Crystal, Space group, System, Functional, Result
Cs3Cd2CoF9, No. 38, -, DFT (r2SCAN), largest on-site spin moment 2.770 μ_B
Sr2CuCrF9, No. 4, -, DFT (r2SCAN), largest on-site spin moment 2.850 μ_B
Mn2Co3NiO6, No. 12, -, DFT (r2SCAN), largest on-site spin moment 3.930 μ_B
Ruddlesden-Popper Sr3Fe2O6, I4/mmm, +1.2% biaxial strain in the (110) plane, DFT (PBE), largest on-site spin moment 3.499 μ_B; strain energy E_s 2.562 meV/atom; mean in-plane normal stress in the tension-positive convention 2.634 GPa